K2Ca2BiAs (space group P4mm, tetragonal), +0.75% (001) biaxial strain by r2SCAN+D3(BJ)-ATM => calculated energy band gap 1.51 eV
Ti4Ni4In2BiSb (space group I-4, tetragonal), -1% (001) biaxial strain by HSEsol => calculated energy band gap 0.57 eV
CuSnGe2O6 (space group R3) by r2SCAN meta-GGA => calculated energy band gap 0.00 eV
CaReF6 (space group R-3), -1% biaxial strain in the (11-20) plane by HSEsol => calculated energy band gap 3.89 eV
La2C (space group P-3m1, trigonal), with the lattice vectors of Y2C by r2SCAN+D3(BJ)-ATM => calculated energy band gap 0.00 eV
BeAg2TiSe4 (space group I-42m), on the lattice of BeAg2TiS4 by HSE06 hybrid DFT => calculated energy band gap 1.57 eV
TiReSn2S8 (space group C2/m, monoclinic), with the lattice vectors of ZrReSn2S8 by HSEsol+SOC => calculated energy band gap 0.00 eV
Cu3In2GaO6 (space group C2/m, monoclinic) by optB86b-vdW => calculated energy band gap 0.56 eV